DFT results

exchange reaction SiCl4(g) + SiH2I2(g) → SiCl3I(g) + SiH2ClI(g); r2SCAN-D4//ωB97X-D3(BJ) (remark: not checked against measurements); enthalpy of activation at 298 K (singlet pathway, from separated reactants) 177.1 kJ/mol
exchange reaction TaCl5(g) + SiH2Cl2(g) → TaHCl4(g) + SiHCl3(g); r2SCAN-D4//ωB97X-D3(BJ) (remark: not checked against measurements); enthalpy of activation at 298 K (singlet pathway, from separated reactants) 64.7 kJ/mol
gas-phase reaction CH3CH(CH3)CHC(CH3)CH3 → Hdmpd + H2, Hdmpd: 2,4-dimethyl-1,3-pentadiene; ωB97M-V//PBE0-D3(BJ) (remark: this method missed its lab check on main-group barriers); single-step activation enthalpy at 298 K 274.0 kJ/mol
the gas-phase ligand exchange SiBr4 + Al(CH3)3 → SiBr3CH3 + Al(CH3)2Br; PBE0-D3(BJ)//ωB97X-D3(BJ) (remark: not checked against measurements); enthalpy of activation at 298 K (singlet pathway, from separated reactants) 65.5 kJ/mol
gas-phase reaction BiH2(OtBu) → BiH2(OH) + Me2C=CH2; CCSD(T)//PBE0-D3(BJ) (remark: not checked against measurements); single-step enthalpy barrier at 298 K 237.8 kJ/mol
the gas-phase reaction MoCp(allyl)(CO)2 + H2 → MoCpH(CO)2 + propene; ωB97M-V//PBE0-D3(BJ) (remark: not checked against measurements; oxidative addition wasn't searched); enthalpy of activation at 298 K (one step, relative to separated reactants) 214.1 kJ/mol; single-step Gibbs energy of the transition state relative to separated reactants at 298 K and 1 bar 246 kJ/mol; single-step Gibbs energy of the transition state relative to separated reactants at 500 K and 1 bar 269 kJ/mol; single-step Gibbs energy of the transition state relative to separated reactants at 700 K and 1 bar 293 kJ/mol
gas-phase reaction SiH3OCH3 → SiHOCH3 + H2; r2SCAN-D4//PBE0-D3(BJ) (remark: the same calculation in ωB97M-V missed its lab check on main-group barriers); single-step activation enthalpy at 298 K 246.7 kJ/mol
gas-phase reaction Hf(iPr)Cl3 → HfHCl3 + propene; ωB97M-V//PBE0-D3(BJ) (remark: not checked against measurements); single-step enthalpy barrier at 298 K 125.1 kJ/mol; one-step free-energy barrier, ΔG‡, at T = 298 K and p = 1 bar 129 kJ/mol; one-step free-energy barrier, ΔG‡, at T = 500 K and p = 1 bar 131 kJ/mol; one-step free-energy barrier, ΔG‡, at T = 700 K and p = 1 bar 133 kJ/mol
gas-phase reaction In(OEt) → InH + MeCHO; ωB97M(2)//ωB97M-V (remark: not checked against measurements; the saddle lies below the separated products); single-step enthalpy barrier at 298 K 134.2 kJ/mol
the gas-phase abstraction Ru(dmbd)(CO)3 + OH → Ru(CH3C(CH2)C(CH2)CH2)(CO)3 + H2O, dmbd: 2,3-dimethylbutadiene; ωB97M-V//ωB97X-D3(BJ) (remark: this method missed its lab check on activation energies); enthalpy of activation at 298 K (doublet pathway, from separated reactants) -3.4 kJ/mol
the gas-phase addition WOF4 + HCl → W(OH)ClF4; ωB97M-V//ωB97X-D3(BJ) (remark: not checked against measurements); enthalpy of activation at 298 K (singlet pathway, from separated reactants) 82.8 kJ/mol
protolytic elimination of HBr from BBr3 + CH3OH to form BBr2OCH3 in the gas phase; ωB97M-V//ωB97X-D3(BJ) (remark: this method missed its lab check on activation energies); enthalpy of activation at 298 K (singlet pathway, from separated reactants) 5.8 kJ/mol
gas-phase reaction Ti(OEt)4 + HF → TiF(OEt)3 + EtOH; CCSD(T)//PBE0-D3(BJ) (remark: not checked against measurements; the reactants first form a complex; the barrier from the reactants' complex may be much higher); enthalpy of activation at 298 K (one step, relative to separated reactants) -27.4 kJ/mol
protolytic elimination of H2 from AlH(CH3)2 + CH3OH to form Al(CH3O)(CH3)2 in the gas phase; ωB97M-V//ωB97X-D3(BJ) (remark: this method missed its lab check on activation energies); enthalpy of activation at 298 K (singlet pathway, from separated reactants) -34.4 kJ/mol
gas-phase oxidative-addition reaction [Ir(acac)(CO)2] + NH3 → [IrH(acac)(NH2)(CO)2], acac: acetylacetonate; PW6B95-D3(BJ)//ωB97X-D3(BJ) (remark: the same calculation in ωB97M-V missed its lab check on activation energies); enthalpy of activation at 298 K (singlet pathway, from separated reactants) 169.3 kJ/mol
gas-phase reaction Hf(iBu)Cl3 → HfHCl3 + Me2C=CH2; ωB97M(2)//PBE0-D3(BJ) (remark: not checked against measurements; the saddle lies below the separated products); single-step enthalpy barrier at 298 K 104.8 kJ/mol
protolytic elimination of HCl from MoCl5 + CH3OH to form Mo(CH3O)Cl4 in the gas phase; CCSD(T)//ωB97X-D3(BJ) (remark: the same calculation in ωB97M-V missed its lab check on activation energies; its basis overbinds saddles with such heavy atoms, so the barrier is probably too low); enthalpy of activation at 298 K (doublet pathway, from separated reactants) -0.3 kJ/mol
gas-phase reaction Sr(C5Me5)2 + HF → Sr(C5Me5)F + C5Me5H; ωB97M-V//PBE0-D3(BJ) (remark: not checked against measurements; the saddle lies below the separated products; the reactants first form a complex; the barrier from the reactants' complex may be much higher); enthalpy of activation at 298 K (one step, relative to separated reactants) -52.2 kJ/mol; single-step Gibbs energy of the transition state relative to separated reactants at 298 K and 1 bar -9 kJ/mol; single-step Gibbs energy of the transition state relative to separated reactants at 500 K and 1 bar 21 kJ/mol; single-step Gibbs energy of the transition state relative to separated reactants at 700 K and 1 bar 51 kJ/mol
exchange reaction MoF6(g) + SiH2I2(g) → MoF5I(g) + SiH2FI(g); ωB97M-V//ωB97X-D3(BJ) (remark: not checked against measurements); enthalpy of activation at 298 K (singlet pathway, from separated reactants) 94.9 kJ/mol
the gas-phase reaction Sc(OEt)3 → Sc(OH)(OEt)2 + C2H4; r2SCAN-D4//PBE0-D3(BJ) (remark: not checked against measurements); single-step enthalpy barrier at 298 K 262.4 kJ/mol
gas-phase reaction Ge(OEt)4 + H2O → Ge(OH)(OEt)3 + EtOH; ωB97M(2)//PBE0-D3(BJ) (remark: not checked against measurements; the barrier from the reactants' complex may be much higher); enthalpy of activation at 298 K (one step, relative to separated reactants) 54.3 kJ/mol
gas-phase reaction Si(OCH3)3(CH2CH2CH3) + Si(OH)(NH2)3 → Si(NH2)3(OSi(OCH3)2(CH2CH2CH3)) + CH3OH, second reactant: a molecular model of a silanol on nitride; surface modeled: silicon nitride; r2SCAN-D4//ωB97X-D3(BJ) (remark: not checked against measurements); enthalpy of activation at 298 K (singlet pathway, from separated reactants) 62.0 kJ/mol
gas-phase reaction ZnMe(nPr) → ZnHMe + propene; ωB97M-V//PBE0-D3(BJ) (remark: not checked against measurements); single-step enthalpy barrier at 298 K 183.5 kJ/mol; one-step free-energy barrier, ΔG‡, at T = 298 K and p = 1 bar 185 kJ/mol; one-step free-energy barrier, ΔG‡, at T = 500 K and p = 1 bar 186 kJ/mol; one-step free-energy barrier, ΔG‡, at T = 700 K and p = 1 bar 186 kJ/mol
gas-phase reaction Ge(tBu)4 → GeH(tBu)3 + Me2C=CH2; r2SCAN-D4//PBE0-D3(BJ) (remark: not checked against measurements); single-step enthalpy barrier at 298 K 365.2 kJ/mol
SiCl3 + HCl abstraction channel of the gas-phase Cl + SiHCl3 reaction; ωB97M-V//ωB97X-D3(BJ) (remark: this method missed its lab check on activation energies); enthalpy of activation at 298 K (doublet pathway, from separated reactants) -3.5 kJ/mol
gas-phase reaction Y(dmap)3 + H2O → Y(OH)(dmap)2 + Hdmap, dmap: 1-dimethylamino-2-propoxo; ωB97M(2)//PBE0-D3(BJ) (remark: not checked against measurements; the saddle lies below the separated products; the reactants first form a complex; the barrier from the reactants' complex may be much higher); enthalpy of activation at 298 K (one step, relative to separated reactants) -55.4 kJ/mol
gas-phase reaction TeH(NEtMe) → TeH(NHMe) + C2H4; CCSD(T)//PBE0-D3(BJ) (remark: not checked against measurements); single-step enthalpy barrier at 298 K 261.0 kJ/mol
gas-phase reaction Zr(NMe2)3(O2CH) → ZrH(NMe2)3 + CO2; PBE0-D3(BJ) (remark: not checked against measurements; the saddle lies below the separated products); single-step enthalpy barrier at 298 K 175.9 kJ/mol; activation entropy ΔS‡ at T = 298 K and p = 1 bar for a single step -1 J/(mol K)
the gas-phase reaction CH3N(CH3)CH2CHNCH3 → HN(CH3)2 + CH2CHNCH2; rev-vdW-DF2//PBE0-D3(BJ) (remark: the same calculation in ωB97M-V missed its lab check on main-group barriers); single-step activation enthalpy at 298 K 259.3 kJ/mol
gas-phase protolysis RuCp2 + N2H4 → Ru(NH2NH)Cp + CpH; ωB97M-V//ωB97X-D3(BJ) (remark: this method missed its lab check on activation energies; the saddle lies below the separated products; part of the path wasn't followed, so the barrier may be higher); enthalpy of activation at 298 K (singlet pathway, from separated reactants) 195.7 kJ/mol
gas-phase reaction Si(NHtBu)(OMe)3 → Si(NH2)(OMe)3 + Me2C=CH2; CCSD(T)//PBE0-D3(BJ) (remark: not checked against measurements); single-step enthalpy barrier at 298 K 302.6 kJ/mol
gas-phase reaction V(OiPr)4 → V(OH)(OiPr)3 + propene; ωB97M-V//PBE0-D3(BJ) (remark: not checked against measurements); single-step enthalpy barrier at 298 K 245.0 kJ/mol; one-step free-energy barrier, ΔG‡, at T = 298 K and p = 1 bar 242 kJ/mol; one-step free-energy barrier, ΔG‡, at T = 500 K and p = 1 bar 239 kJ/mol; one-step free-energy barrier, ΔG‡, at T = 700 K and p = 1 bar 236 kJ/mol